Simulation summary

When S trapped at a vacancy of N in TiN (Fm-3m) (S next to 6 Ti) is calculated with RPBE on rescaled r2SCAN geometries (remark: not checked against measurements; the small cell strains the interstitial, raising its energy), the binding energy Eb between the vacancy and the S interstitial (zero-point vibrations omitted, positive if binding is favourable) is 6.30 eV and the zero-point-corrected vacancy binding energy E_bind of interstitial S (ZPE from r2SCAN, positive when binding is favorable) is 6.30 eV.
We ran r2SCAN+rVV10 on rescaled r2SCAN geometries on S trapped at a vacancy of Al in CoAl (Pm-3m) (S next to 8 Co and 6 Al) (remark: not checked against measurements; run without spin, though r2SCAN would give the crystal moments; the small cell strains the interstitial, raising its energy) and found that its binding energy Eb between the vacancy and the S interstitial (zero-point vibrations omitted, positive if binding is favourable) is 6.07 eV and its zero-point-corrected vacancy binding energy E_bind of interstitial S (ZPE from r2SCAN, positive when binding is favorable) is 6.12 eV.
When S bound to the Al vacancy in tetragonal titanium aluminide (P4/mmm) (S coordinated by 8 Ti and 4 Al) is calculated with PBEsol on rescaled r2SCAN geometries (remark: not checked against measurements; run without spin, though r2SCAN would give the crystal moments), the binding energy Eb between the vacancy and the S interstitial (zero-point vibrations omitted, positive if binding is favourable) is 3.00 eV and the zero-point-corrected vacancy binding energy E_bind of interstitial S (ZPE from r2SCAN, positive when binding is favorable) is 3.05 eV.
We ran RPBE on rescaled r2SCAN geometries on S bound to the Al vacancy in cubic ruthenium aluminide (Pm-3m) (S coordinated by 8 Ru and 6 Al) (remark: not checked against measurements; the lone vacancy reconstructs, with one Ru atom moved from its own site to a site of Al) and found that its binding energy Eb between the vacancy and the S interstitial (zero-point vibrations omitted, positive if binding is favourable) is 4.80 eV and its zero-point-corrected vacancy binding energy E_bind of interstitial S (ZPE from r2SCAN, positive when binding is favorable) is 4.84 eV.
When the S–vacancy complex in cubic palladium (Fm-3m) (nearest neighbors of S: 8 Pd) is calculated with PBEsol on rescaled r2SCAN geometries (remark: not checked against measurements; run without spin, though r2SCAN would give the crystal moments), the binding energy Eb between the vacancy and the S interstitial (zero-point vibrations omitted, positive if binding is favourable) is 1.73 eV and the zero-point-corrected vacancy binding energy E_bind of interstitial S (ZPE from r2SCAN, positive when binding is favorable) is 1.78 eV.
When S trapped at a vacancy of Si in TiSi2 (Fddd) (S next to 5 Ti and 7 Si) is calculated with RPBE on rescaled r2SCAN geometries (remark: not checked against measurements), the binding energy Eb between the vacancy and the S interstitial (zero-point vibrations omitted, positive if binding is favourable) is 4.81 eV and the zero-point-corrected vacancy binding energy E_bind of interstitial S (ZPE from r2SCAN, positive when binding is favorable) is 4.81 eV.
When S bound to the Ru vacancy in cubic ruthenium monosilicide (Pm-3m) (S coordinated by 6 Si and 2 Ru) is calculated with DFT-r2SCAN (remark: not checked against measurements; the small cell strains the interstitial, raising its energy), the binding energy Eb between the vacancy and the S interstitial (zero-point vibrations omitted, positive if binding is favourable) is 3.53 eV and the E_bind(S_i–vacancy) incl. ZPE (attraction positive) is 3.55 eV.
We ran DFT-r2SCAN on S bound to the Cu vacancy in tetragonal copper dialuminide (I4/mcm) (S coordination: 5 Al + 1 Cu, one Al relocated (Al site → Cu site)) (remark: not checked against measurements) and found that its binding energy Eb between the vacancy and the S interstitial (zero-point vibrations omitted, positive if binding is favourable) is 0.54 eV and its E_bind(S_i–vacancy) incl. ZPE (attraction positive) is 0.56 eV.